Simulation summary

Compound & Space group & Theory & E$_{form}$ [eV atom⁻¹] \\
\hline
In$_{3}$V$_{2}$NiSe$_{6}$ & P-62m & PBEsol & -0.4 \\